First-principles data

compound, system, functional, remark, gallium-71 quadrupolar coupling C_Q [MHz], electric field gradient asymmetry parameter
amorphous InGaZnO4, "Ga atom (bonded to 4 O at 1.84 to 1.87 Å) (the 2nd highest in coupling of 3 such), defect-free, quenched sample 8", r2SCAN, such values missed their lab check; a learned potential made the glass, 10.0, 0.50